orthorhombic YTaO4 (Pmn21) by DFT (PBEsol) → wavenumber of the lowest-lying optical phonon at the Brillouin zone centre (negative if imaginary) 64.79 cm-1
orthorhombic Ca2CdSbBi (Cmc21) by PET-OMat-S (machine-learned potential) → wavenumber of the lowest-lying optical phonon at the Brillouin zone centre (negative if imaginary) 34.04 cm-1
VHfNbC3 (P3m1) by DFT (PBEsol) → wavenumber of the lowest-lying optical phonon at the Brillouin zone centre (negative if imaginary) 131.7 cm-1
monoclinic Cs2Ge3Te5 (C2/m) by PET-OMat-S+D3(BJ) (machine-learned potential) → wavenumber of the lowest-lying optical phonon at the Brillouin zone centre (negative if imaginary) 22.40 cm-1